Simulation summary

compound	case	functional	remark	binding energy Eb (Ca_Hf⁰ + Y_Hf⁻ → (Ca_Hf–Y_Hf)⁻, energy cost of separating the pair) [eV]
m-HfO₂	Y-Ca pair (Y_Hf–Ca_Hf)	HSE06	the host may rearrange around Ca_Hf–Y_Hf(-1); the host may rearrange around Ca_Hf(0)	0.49